Calculated properties

* near-interfacial V_O defect with one H atom added, a-ZrO2 on a-Al2O3, in the amorphous Al2O3, 1.9 Å away from interface 1: r²SCAN (remark: one site in one model; a lower structure may be missing; the passivant doesn't stay bonded at the defect; includes a wider rearrangement of the stack; not checked against measurements) Eb(H) referenced to H interstitial 4.7 Å inside a-Al2O3, bound > 0, EF = EV of a-ZrO2 -0.10 eV, E_bind (> 0 if bound) relative to interstitial H 4.7 Å into amorphous Al2O3, EF at mid-gap (a-ZrO2) -0.10 eV